added P atom in a-Ru<sub>80</sub>P<sub>20</sub>, starting positions at the largest voids, after relaxation, mean over sites by r2SCAN meta-GGA (remark: a learned potential made the glass) → QTAIM charge of P at the equilibrium position -0.07 e, V<sub>B</sub>(P), relaxed site 11.7 Å^3, on-site magnetic moment of phosphorus in its relaxed configuration 0 μ_B, d<sub>NN</sub> of P at its relaxed site 2.21 Å
zinc-blende GaP, In<sub>Ga</sub>, charge 0, atom: P with 3 Ga at 2.35 Å and 1 In at 2.50 Å, 2.5 Å from the defect by r2SCAN meta-GGA → QTAIM atomic charge of P in the ground state -0.83 e, change in P Bader charge relative to the perfect crystal -0.03 e
zinc-blende InP in F-43m, Cd<sub>In</sub>–H<sub>i</sub> pair, charge 0, atom: P with 1 H at 1.41 Å and 3 In at 2.57 Å, 1.4 Å from the defect by r2SCAN meta-GGA → QTAIM atomic charge of P in the ground state -0.10 e, change in P Bader charge relative to the perfect crystal 0.72 e
an extra P atom in amorphous TiSi, relaxed from the largest voids, mean over sites by r2SCAN meta-GGA (remark: a learned potential made the glass) → QTAIM charge of P at the saddle point of the hop with the smallest migration barrier -1.49 e, volume enclosed by the zero-flux surfaces around P at the lowest-barrier hop's saddle point 19.7 Å^3, on-site magnetic moment of phosphorus at the saddle point of the lowest-activation-energy hop 0 μ_B, minimum P–neighbour separation at the saddle point of the most facile hop 2.26 Å